Crystal & Symmetry & Case & Functional & Remark & Result \\
\hline
NaYBi₆ & No. 123 & - & PET-OMAD-S (machine-learned potential) & - & elastic stiffness coefficient c44 21.05 GPa \\
Sr2HfPbO6 & Fm-3m & - & MACE-MPA-0+D3(BJ) (machine-learned potential) & - & volume 14.6 Å3/atom \\
Cu₂ScGaO₄ & No. 164 & - & GW (G0W0@PBE) & - & theoretical energy band gap 2.00 eV \\
Ba₂CuO₂Cl & No. 166 & biaxially strained by -1% in the (0001) plane & PBEsol & - & (0001) out-of-plane strain 1.036 % \\
InGaS2 & - & sheet & r2SCAN & - & min. optical phonon freq. at Γ (imag. as negative) 56.67 cm⁻¹ \\
NbRu₄MoC₆ & No. 187 & under uniaxial strain of +3% in the [0001] direction & PBEsol & - & unit-cell parameter a 2.869 Å; cell length c 16.96 Å; density 9.134 g/cm³; mean NN distance 2.153 Å; d_min(Ru–first shell) 2.131 Å; longest Ru bond length in the first coordination shell 2.201 Å \\
SrMgF4 & Cmc21 & - & r2SCAN+D4 & - & relative permittivity εr (electronic contribution, averaged over directions) 2.066; polarization-averaged long-wavelength refractive index 1.437 \\
HfSnS₂Se₂ & - & 2D slab & HSE06 & doubtful: the step to a band edge, which was taken from another method's bands, may not hold here & theoretical energy band gap 0.24 eV \\